DFT results

r2SCAN meta-GGA predicts that Ba3ZnRu2O9 [P63/mmc] (remark: With all its spins parallel, the crystal lies 259 meV per spin above this order in r2SCAN, which is far more than in the model. So its spins don't follow the model, and none of these values can be relied on) has a mean spins with what they induce (Ru) of 2.77 μB.